First-principles data

zinc blende gallium(III) antimonide [F-43m, #216], In atom occupying a Ga lattice site, site fraction 1/16 by SevenNet-l3i5+D3(BJ) (machine-learned potential) => energy of substitution 0.2 eV
ordered Ge1.5Si1.5N4 [R-3m, #166], S atom occupying a N lattice site (next to 2 Ge and 2 Si), site fraction 1/16 by PBEsol => energy of substitution 3.3 eV
In2GaP3 [P3m1, #156], Pb atom occupying an In lattice site (site 2 of 2), site fraction 1/8 by PBE => energy of substitution 1.4 eV
Ru3CoNi4 [P2/m, #10], Cu atom occupying a Ni lattice site (next to 4 Ni and 8 Ru), site fraction 1/16 by SevenNet-l3i5 (machine-learned potential) => energy of substitution 0.5 eV
NiCoSi4 [R-3m, #166], Pt atom occupying a Ni lattice site, site fraction 1/4 by PET-OMat-S (machine-learned potential) => energy of substitution 0.0 eV
HgZn5S3Se3 [P3m1, #156], Sb atom occupying a S lattice site (next to 3 Hg and 1 Zn), site fraction 1/9 by PBE => energy of substitution 1.9 eV
TaSi5C6 [P3m1, #156], B atom occupying a C lattice site (site 3 of 6), site fraction 1/24 by PBE => energy of substitution 1.8 eV
pyrophanite (manganese metatitanate) [R-3, #148], vanadium atom occupying a Ti lattice site, site fraction 1/8 by PBEsol => energy of substitution 2.3 eV
ordered Ge0.5Si0.5O2 [P-421m, #113], Sb atom occupying a Ge lattice site, site fraction 1/4 by PBEsol (remark: doubtful) => energy of substitution 3.4 eV
Ag2F (disilver monofluoride) [P-3m1, #164], O atom occupying a F lattice site, site fraction 1/9 by SevenNet-0 (machine-learned potential) => energy of substitution 2.1 eV
ZrNi5 [F-43m, #216], Co atom occupying a Ni lattice site (16-fold site), site fraction 1/20 by PBE (remark: doubtful: it includes the strain energy of another functional's geometry) => energy of substitution 0.4 eV
Sn3Ge2Si [P3m1], N substituting for Si, 1 in 4 by LAK (remark: doubtful: it includes the strain energy of another functional's geometry) => energy of substitution 1.8 eV